With r2SCAN with half a core hole, we obtain for an O atom (neighbours Ga at 1.91 Å (which has 4 O), Zn at 2.02 Å (4 O), In at 2.04 Å (5 O), In at 2.41 Å (6 O)) in amorphous form of InGaZnO4 (non-defective cell, melt-quench realization 3, spectrum broadened by 1 eV, photon energies calibrated using the experimental ZnO peak) (remark: not checked against measurements; a learned potential made the glass) a peak cross-section of the O K-edge absorption (1st of 4 peaks) of 0.89 Mb, a peak cross-section of the O K-edge absorption (2nd of 4 peaks) of 0.79 Mb, a peak cross-section of the O K-edge absorption (3rd of 4 peaks) of 0.99 Mb and a peak cross-section of the O K-edge absorption (4th of 4 peaks) of 1.10 Mb.